First-principles data

According to DFT-PBEsol, HfTaC2 (P4/mmm) (on the lattice of VTaC2) has a nearest-neighbor distance averaged over all atoms of 2.152 Å and a ⟨d⟩ from the Hf site to its 6 NNs of 2.158 Å.
According to DFT (r2SCAN), F1 Ga1 H2 (P4/mmm, no. 123) has a wavenumber of the lowest-lying optical phonon at the Brillouin zone centre (negative if imaginary) of 134.2 1/cm.
At the DFT (r2SCAN) level, C3 Nb4 W2 (C2/m, no. 12) shows a ⟨d⟩ from the W site to its 3 NNs of 2.136 Å.
According to DFT-PBE, Ga1 In2 Sb3 (Imm2, no. 44) (+1.6% [010] uniaxial strain, lateral dimensions fixed) has a ΔE vs. the undeformed cell of 1.967 meV/atom and a uniaxial stress σ (positive in tension) of 1.124 GPa.
According to DFT-PBEsol, Ca1 Cu1 P1 (P6₃/mmc, no. 194) (-0.75% (0001) biaxial strain) has an atomic volume of 17.7 Å^3/atom.
According to WC, C2 Ca1 Ga2 (P2/m, no. 10) has a calculated energy gap of 0.00 eV.
At the PBE+D3 level, an ultrathin sheet of ordered In₀.₅Ga₀.₅Se shows an EA of 4.28 eV.
At the PET-OMat-S (machine-learned potential) level, RbVCrO6 (Imma) shows a bulk modulus B of 117 GPa.
At the PBE+U level, lithium iron(III) oxide (Fd-3m, no. 227) shows a ΔEf of -1.96 eV atom⁻¹. When LiFeO2 (cubic, Fm-3m) is measured, the formation enthalpy is -769 kJ/mol (298 K).
According to DFT-PBE, Ba1 Ca1 O6 Sn2 (P4/mmm, no. 123) has an atomic volume of 14.0 Å^3/atom.
At the GLLB-SC level, an ultrathin sheet of Al4 S1 Se2 Te1 shows a calculated smallest direct gap of 2.607 eV.
At the DFT-PBE level, zinc-blende Si₀.₅Ge₀.₅ shows a lattice constant a of 5.612 Å, a ρ of 3.784 g/cc and a nearest-neighbor distance averaged over all atoms of 2.430 Å.
According to DFT (r2SCAN), Hg1 O6 Tl5 V1 (P-31c, no. 163) has a calculated band gap on the k-point mesh, which may exceed the true gap (0 if below 0.1 eV) of 0.00 eV.
According to PET-MAD-S 1.6 (machine-learned potential), C2 Se2 Zn1 (Pc, no. 7) (-2.4% (010) biaxial strain) has an atomic volume of 15.3 Å^3/atom.
According to DFT-PBE, cubic barium zirconate has a ρ of 6.073 g/cc, a nearest-neighbor distance averaged over all atoms of 2.290 Å, a lattice constant a of 4.229 Å and a ⟨d⟩ from the Zr site to its 6 NNs of 2.114 Å. Measurements on it find a density of 6.26 g/cm³ (cubic, theoretical density) and a = 4.193 Å (cubic perovskite).
According to MACE-MPA-0 (machine-learned potential), Ge3 Ta2 Zr1 (P-3m1, no. 164) has an atomic volume of 18.6 Å^3/atom.
At the revPBE level, tin (Pm-3m, no. 221) (8 GPa) shows a D(E) averaged from about 0.2 eV below to about 0.2 eV above EF of 0.482 states/eV per atom and an average band velocity magnitude at EF of 14.35 10⁵ m/s.
According to DFT (LDA), O4 Pb1 Ru1 (Cmmm, no. 65) has a D(E) averaged from about 0.4 eV below to about 0.4 eV above EF of 0.614 states/eV per atom and a maximum local spin moment of 0.864 Bohr magnetons.
At the DFT (r2SCAN) level, O5 Sn1 W1 (Pm, no. 6) shows a minimum distance from W to its nearest neighbors of 1.794 Å and a maximum distance from W to its first-shell neighbors of 2.051 Å.
At the WC level, Al3 Co1 (Pm-3m, no. 221) (+2.4% uniaxial strain parallel to [111]) shows a calculated energy gap of 0.00 eV.
At the DFT-PBEsol level, Co1 Ge1 Ni1 Si1 (Pm, no. 6) shows an atomic volume of 12.3 Å^3/atom.
According to PBE+D3(BJ), an ultrathin sheet of Bi1 Sb3 Te6 (biaxially strained in plane by +1%) has an electron band mass of 0.10 m0.
According to rSCAN, Hf1 O6 Sn1 Sr2 (P4/mbm, no. 127) (remark: doubtful: it includes the strain energy of another functional's geometry) has a ΔEf of -3.16 eV atom⁻¹.
According to DFT-PBEsol, Cd5 S3 Se3 Zn1 (P3m1, no. 156) has a bulk modulus B of 58 GPa.